We ran rSCAN on the (100) surface of MgHgS2 [Pna21] (14.2 Å film) (remark: doubtful: it includes the strain energy of another functional's geometry) and found that its surface energy σ is 0.40 J/m^2.
We ran optPBE-vdW on the (110) surface of MgY2Sc [P4/mmm] (12.4 Å film) and found that its surface energy σ is 1.04 J/m^2.
When a (110)-oriented surface of W5Mo [No. 123] (8.9 Å thin film) is calculated with MS0 (remark: doubtful: it includes the strain energy of another functional's geometry), the surface energy σ is 3.52 J/m^2.
We ran LDA on the (110) surface of Ti2WNi [P4/mmm] (10.9 Å film) (remark: doubtful: it includes the strain energy of another functional's geometry) and found that its surface energy σ is 2.57 J/m^2.
When a (010)-oriented surface of Ta5Cr [No. 65] (13.6 Å thin film) is calculated with BEEF-vdW (remark: doubtful: it includes the strain energy of another functional's geometry), the surface energy σ is 2.54 J/m^2.
We ran HSEsol on a (010)-oriented surface of NiCuAl [No. 63] (5.9 Å thin film) (remark: doubtful: it includes the strain energy of another functional's geometry) and found that its surface energy σ is 2.18 J/m^2.
We ran r2SCAN on a (11-20)-oriented surface of Co3PdNi [No. 160] (7.6 Å thin film) (remark: doubtful: it includes the strain energy of another functional's geometry) and found that its surface energy σ is 1.99 J/m^2.
We ran PBEsol on the (110) surface of Ba5Sr4Mg [P4/mmm] (9.2 Å film) and found that its surface energy σ is 0.39 J/m^2.
When the (110) surface of Ir3Rh5 [P4/mmm] (3.8 Å film) is calculated with HSE06 (remark: doubtful: it includes the strain energy of another functional's geometry), the surface energy σ is 2.89 J/m^2.
We ran MS-PBEl on the (10-10) surface of CsMgBr3 [P63/mmc] (13.1 Å film) and found that its surface energy σ is 0.07 J/m^2.
We ran r2SCAN on a (100)-oriented surface of Co4Ni3 [No. 71] (6.1 Å thin film) and found that its surface energy σ is 2.52 J/m^2.
We ran HSE06 on a (110)-oriented surface of Ra2LuMoO6 [No. 225] (5.9 Å thin film) (remark: doubtful: it includes the strain energy of another functional's geometry) and found that its surface energy σ is 1.11 J/m^2.
When a (100)-oriented surface of Cu2ZnO3 [No. 59] (3.9 Å thin film) is calculated with r2SCAN+rVV10, the surface energy σ is 1.27 J/m^2.
We ran SOGGA on a (010)-oriented surface of Pd6NiAl2 [No. 69] (10.3 Å thin film) (remark: doubtful: it includes the strain energy of another functional's geometry) and found that its surface energy σ is 1.79 J/m^2.
We ran PBEsol on a (110)-oriented surface of MgScIrNi [No. 216] (6.6 Å thin film) and found that its surface energy σ is 1.72 J/m^2.
We ran LDA on the (11-20) surface of Ga2Al2P3As [P3m1] (7.8 Å film) (remark: doubtful: it includes the strain energy of another functional's geometry) and found that its surface energy σ is 0.87 J/m^2.
We ran r2SCAN+rVV10 on the (100) surface of MnAl3 [P42/mnm] (15.5 Å film) (remark: doubtful: it includes the strain energy of another functional's geometry) and found that its surface energy σ is 1.78 J/m^2.
When a (101)-oriented surface of PtCuGa4 [No. 123] (6.7 Å thin film) is calculated with PBEsol, the surface energy σ is 0.96 J/m^2.
We ran r2SCAN on a (11-20)-oriented surface of HgSnS [No. 156] (3.9 Å thin film) (remark: doubtful: the reference from which the result counts may be unsound) and found that its surface energy σ is 0.19 J/m^2.
We ran PBEsol on a (010)-oriented surface of alpha-OsP4 (14.0 Å thin film) and found that its surface energy σ is 1.71 J/m^2.
We ran SevenNet-l3i5 (machine-learned potential) on a (100)-oriented surface of ZrNi2Si2 [No. 139] (7.5 Å thin film) and found that its surface energy σ is 1.72 J/m^2.
We ran PBEsol on a (10-10)-oriented surface of Sc3RhNi2Sn3 [No. 189] (6.3 Å thin film) and found that its surface energy σ is 1.69 J/m^2.
We ran PBEsol on a (100)-oriented surface of Ta8Ni [No. 139] (9.5 Å thin film) and found that its surface energy σ is 3.06 J/m^2.
We ran r2SCAN on the (11-20) surface of Pd2InGa [P63/mmc] (8.3 Å film) and found that its surface energy σ is 1.23 J/m^2.
We ran HISS on the (110) surface of MgVRu2 [P4/mmm] (6.3 Å film) (remark: doubtful: it includes the strain energy of another functional's geometry) and found that its surface energy σ is 2.72 J/m^2.
When a (110)-oriented surface of MgLa2 [No. 123] (7.9 Å thin film) is calculated with r2SCAN, the surface energy σ is 0.76 J/m^2.
We ran MACE-MPA-0 (machine-learned potential) on a (100)-oriented surface of orthorhombic RuB2 (5.7 Å thin film) and found that its surface energy σ is 2.34 J/m^2.
We ran optB86b-vdW on a (001)-oriented surface of VPd [No. 129] (5.9 Å thin film) (remark: doubtful: it includes the strain energy of another functional's geometry) and found that its surface energy σ is 1.88 J/m^2.
When a (110)-oriented surface of ScTi4In5 [No. 123] (8.5 Å thin film) is calculated with r2SCAN+D3(BJ), the surface energy σ is 1.43 J/m^2.
We ran HSE06 on a (110)-oriented surface of K3NbO2S2 [No. 42] (10.3 Å thin film) and found that its surface energy σ is 0.28 J/m^2.
We ran N12 on a (101)-oriented surface of La2Hf2O5Se2 [No. 139] (12.0 Å thin film) (remark: doubtful: it includes the strain energy of another functional's geometry) and found that its surface energy σ is 0.87 J/m^2.
We ran PBEsol on a (110)-oriented surface of CoGa2Al6 [No. 71] (13.5 Å thin film) and found that its surface energy σ is 1.04 J/m^2.